otherwise H-passivated (110) surface of Si, band of the antisymmetric deformation of SiH3 bonded to Si (2 modes per cell) at the reacting site before the step Si2H5* → SiH* + SiH4(g) (at two bonded surface atoms (Si-Si2H5 and Si-H)), 1.3 nm² surface cell
functional: GGA-PBEsol
remark: not checked against measurements; rough, from few k-points
IR intensity per cell summed over both in-plane directions: 68 km/mol

SiO2(101) (α-cristobalite, 4.9 single silanols/nm²), band of the bend of OH bonded to Si (the 2nd highest in wavenumber of 3 such; one mode per cell) at the reacting site after the step O-H* + SiMe2(NMe2)2 → O-SiMe2(NMe2)* + HNMe2, 1.6 nm² surface cell
functional: GGA-PBEsol
remark: not checked against measurements; the product may have lower forms; rough, from few k-points
IR intensity per cell summed over both in-plane directions: 14 km/mol